Computed values

compound & system & theory & remark & integrated absorption intensity A gained per cell, as for one IR line of equal height [km/mol] \\
\hline
2×1-reconstructed (100) face of silicon with one hydrogen atom chemisorbed on every dimer atom & gain peak (mostly the antisymmetric C-H stretch of CH3 bonded to C) in the infrared difference spectrum (after less before, reacting groups only, field normal to the surface, 20 cm-1 line width) of the step Si-H* + Si(nPr)Cl3 → Si-Si(nPr)Cl2* + HCl, 1.2 nm² supercell & r²SCAN+rVV10 & not checked against measurements; this method's intensities are noisy on Si and Ge, and weak ones by twofold or more; the product may have lower forms & 13 \\
bare β-Si3N4(0001) & gain peak (mostly the antisymmetric deformation of CH3 bonded to C) in the infrared difference spectrum (after less before, reacting groups only, field normal to the surface, 20 cm-1 line width) of the step Hf(NEtMe)4 → Hf(NEtMe)3* + NEtMe*, 1.5 nm² cell & r²SCAN+rVV10 & not checked against measurements; the product may have lower forms & 26 \\
OH-terminated amorphous SiO$_2$ (4.1 OH nm⁻²) & gain peak (mostly the Si-H stretch of SiH3 bonded to O; the 2nd highest in wavenumber of 3 such) in the infrared difference spectrum (after less before, reacting groups only, field normal to the surface, 20 cm-1 line width) of the step O-H* + SiH3(NiPr2) → O-SiH3* + HNiPr2, 1.5 nm² supercell & r²SCAN+rVV10 & not checked against measurements; one small patch, and a learned potential made the glass; the product may have lower forms & 3.9 \\
(-111) facet of monoclinic HfO$_2$ hydroxylated to 2.3 terminal and 2.3 bridging OH sites per nm² & gain peak (mostly the C-H stretch of CH bonded to two C; the higher in wavenumber of 2 such) in the infrared difference spectrum (after less before, reacting groups only, field normal to the surface, 20 cm-1 line width) of the step OH* + aniline → NHPh* + H2O, 1.3 nm² supercell & r²SCAN+rVV10 & not checked against measurements; the product may have lower forms & 3.5 \\